Calculated properties

ordered LaBr0.5Cl2.5 in No. 6; r2SCAN+rVV10; density of states effective mass for electrons: 27 mₑ; N_C (300 K): 3.5e+21 per cm³; CB1–CB2 separation: 0.00 eV; effective mass of holes: 2.5 mₑ; hole DOS effective mass: 4.3 mₑ; hole effective density of states (Nv) at room temperature: 2.3e+20 per cm³
C2GaMn4P in No. 187; r2SCAN; V/N: 11 Å³/atom
LaRuPN in P4/nmm; r2SCAN; imaginary part of the interband dielectric function at 3 eV: 8.7; imaginary part of the interband dielectric function at 5 eV: 8.7
Cl6Cu2Np in No. 14; r2SCAN+U+rVV10; ⟨V_Bader⟩(Cu): 14.5 Å3; ⟨V_Bader⟩(Np): 18.3 Å3; ⟨V_Bader⟩(Cl): 28.2 Å3
AlCoIrMg in No. 216; r2SCAN + spin-orbit coupling; magnetic anisotropy energy density: 0.82 MJ/m³; E_MCA: 0.28 meV per magnetic atom
AlLa2Pd in No. 123; r2SCAN; shear modulus: 20.0 GPa; Young modulus: 54.1 GPa; lateral contraction ratio ν: 0.35; volumetric mass density: 6.51 g/cm3; hydrostatic bulk modulus: 60.6 GPa; universal anisotropy index A^U: 0.87
Ca2AgSbO6 in P21/m; r2SCAN; number of 4d electrons per silver atom in filled states: 9.1; centre of gravity of the occupied Ag 4d states with respect to the top of the valence band: -3.88 eV; number of 5s electrons per antimony atom in filled states: 0.7; centre of gravity of the occupied Sb 5s states with respect to the top of the valence band: -7.47 eV; number of 5p electrons per antimony atom in filled states: 1.1; centre of gravity of the occupied Sb 5p states with respect to the top of the valence band: -4.08 eV
Ni3RhTi4 in No. 166; r2SCAN; Drude plasma frequency: 3.44 eV; rms band velocity at the Fermi level: 2.38 ×10⁵ m/s; bulk resistivity × electron mean free path: 10.9 ×10⁻¹⁶ Ω m²; smallest principal plasma frequency: 3.40 eV; plasma frequency along the direction where it is highest: 3.45 eV; ρλ product along the best axis: 10.7 ×10⁻¹⁶ Ω m²
Ag2Au4La3 in No. 12; r2SCAN (remark: metallic, and in good metals electrons carry most of the heat); Pugh ratio (K/G): 4.82; longitudinal elastic wave velocity (v_l): 2.97 km s⁻¹; speed of sound (transverse waves): 1.20 km s⁻¹; mean sound speed: 1.36 km s⁻¹; T_D: 139 K; minimum lattice thermal conductivity: 0.36 W/(m K)
Ni(IO3)2 (nickel(II) iodate) in No. 4; r2SCAN; Néel temperature T_N: 3.2 K; mean-field critical temperature: 5.5 K; Θ_CW: -1.9 K; bandwidth of the spin-wave dispersion: 3.2 meV; maximum magnon propagation speed: 1.0 km s⁻¹; spin-wave velocity along the slowest direction: 0.14 km s⁻¹
Ba3Ir2Ga3 in Cmcm; r2SCAN; formation energy: -0.5 eV/atom
Ag5Sr2Zn5 in No. 47; r2SCAN; volume-normalized absorption cross section of a small nanosphere in water (400–700 nm): 28 μm²/μm³; volume-normalized absorption cross section of a small nanosphere in water (700–1350 nm): 3.0 μm²/μm³
K2ICl in R-3m; r2SCAN+rVV10; number of 3p electrons per potassium atom in filled states: 6.0; centre of gravity of the occupied K 3p states with respect to the top of the valence band: -12.33 eV; number of 5p electrons per iodine atom in filled states: 5.7; centre of gravity of the occupied I 5p states with respect to the top of the valence band: -0.66 eV; number of 3p electrons per chlorine atom in filled states: 5.8; centre of gravity of the occupied Cl 3p states with respect to the top of the valence band: -1.84 eV
CaCu6O8 in No. 225; r2SCAN; number of 3d electrons per copper atom in filled states: 9.2; occupied Cu 3d band center relative to the Fermi level: -3.28 eV; number of 2p electrons per oxygen atom in filled states: 5.1; occupied O 2p band center relative to the Fermi level: -3.93 eV
Cs2MnFe(CN)6 in Fm-3m; r2SCAN; formation energy: -0.3 eV/atom
InSbTi6 in No. 38; r2SCAN; shear modulus: 49.0 GPa; Young modulus: 129 GPa; lateral contraction ratio ν: 0.31; volumetric mass density: 6.05 g/cm3; hydrostatic bulk modulus: 114 GPa; universal anisotropy index A^U: 0.38